Calculated properties

[r²SCAN+U with the gap of HSE06, with independent particles] quadruple perovskite Fe4Cu3NdO12: extinction coefficient κ of the film at a wavelength of 365 nm = 0.82, index of refraction of the film at 365 nm = 2.17
[r²SCAN+rVV10] Ge2AsTe6(010) (No. 15): work function φ = 5.0 eV
[HSE06 hybrid DFT] TaInO3 (No. 12): calculated smallest direct band-gap energy Eg,dir = 2.56 eV, density = 6.52 g/cm³, energy above the lowest-energy combination of other phases = 73 meV per atom
[r2SCAN meta-GGA] ScNb2O6 (P42/mnm): magnetic moment = 0.0 Bohr magnetons per atom
[DFT (PBEsol)] AlB2-type vanadium diboride (No. 191): 300 K nanowire resistivity for a square cross section 8 nm on a side = 13.8 micro-ohm cm
[r²SCAN+rVV10] Sb2SeCl (No. 166): density = 5.05 g/cm³, energy above the lowest-energy combination of other phases = 56 meV per atom, cohesive energy = 2.84 eV per atom
[r²SCAN's bands fitted to HSE06's (with spin-orbit coupling)] defect chalcopyrite HgIn2Te4 (I-4): energy gap Eg of the band structure used, at the HSE06+SOC level = 1.03 eV
[r2SCAN meta-GGA] MoLuO4 (No. 2): formation enthalpy = -2.8 eV per atom
[r²SCAN+rVV10] CrSiSe3 (R-3): volume = 22 Å^3/atom
[DFT (PBEsol)] GaAuCa(101) (No. 62): surface energy γ = 0.8 J/m²
[r2SCAN meta-GGA] Ru2HoB2 (No. 70): formation enthalpy = -0.6 eV per atom
[r²SCAN+rVV10] Cr3ScMg2S8 (No. 166): r2SCAN full-QHA average linear CTE at 300 K = 6.8 ppm/K, percentage of the positive CTE contribution offset by negative-Grüneisen modes at 300 K (r2SCAN) = 9 %
[r2SCAN meta-GGA] ZnCdSeS (No. 24): formation enthalpy = -0.8 eV per atom
[r²SCAN+rVV10] CdSiBi2 (No. 122): r2SCAN BTE mean free path Λ50 at 50% thermal conductivity accumulation at 300 K = 10.2 nm, 4ph scattering rate Γ_4ph normalised by the total rate for heat-carrying modes at 300 K (BTE with r2SCAN force constants) = 29.5 %
[r²SCAN+rVV10, from the Fermi surface] rock salt cadmium telluride: mean plasma frequency = 3.27 eV
[r2SCAN meta-GGA] CsCl-type RhSc: density = 7.42 g/cm³, energy above the lowest-energy combination of other phases = -132 meV per atom, cohesive energy = 5.81 eV per atom, total DOS at the Fermi energy = 0.272 per eV per atom
[r²SCAN+DMFT at 600 K with no U on the anions] nickel chromate (NiCrO4) (No. 63): DMFT absorption onset (α = 5 μm⁻¹) in the insulating state = 2.1 eV, fraction of incident solar energy absorbed by the 200 nm insulating layer in DMFT = 35 %, α(633 nm) from DMFT = 3.3 per μm, reflectivity at 633 nm (DMFT) = 24 %, paramagnetic gap from the DMFT optics calculation = 1.9 eV
[r2SCAN meta-GGA] zinc-blende GeSi (F-43m): electronic contribution to the dielectric constant from r2SCAN = 12.87
[Boltzmann equation in r²SCAN] SmRbS2 (No. 166): fraction of the phonon thermal conductivity carried by interband tunneling at 300 K (r2SCAN BTE) = 1.98 %, lattice thermal conductivity anisotropy ratio κ_max/κ_min at 300 K (BTE, r2SCAN) = 1.82, r2SCAN phonon thermal conductivity κph in the direction of poorest heat conduction at 300 K = 2.34 W/(m·K), mean phonon Γ/ω at 300 K (r2SCAN BTE) = 2.02 %, Tr(κL)/3 at 300 K from DFT (r2SCAN) and the Boltzmann transport equation = 3.62 W/(m·K)
[rev-vdW-DF2] SrSbSe2F (No. 129): density = 5.30 g/cm³, energy above the lowest-energy combination of other phases = 5 meV per atom, total DOS at the Fermi energy = 0.01 per eV per atom
[r²SCANh] TbRbO2 (No. 166) (remark: 4f levels left out): calculated smallest direct band-gap energy Eg,dir = 5.01 eV, calculated fundamental gap including spin–orbit effects = 4.80 eV
[r²SCAN+rVV10] CCl2F2 (Fdd2), (210) surface: surface energy γ = 0.1 J/m²
[r²SCAN+U] lithium nickel borate (LiNiBO3) (No. 15): calculated smallest direct band-gap energy Eg,dir = 3.32 eV
[r²SCAN+rVV10] Ag7Te3S (No. 160): formation enthalpy = 0.0 eV per atom